Computed values

According to GFN1-xTB (tight binding), bcc Ru has an energy with respect to the hexagonal close-packed structure of 567.1 meV atom⁻¹.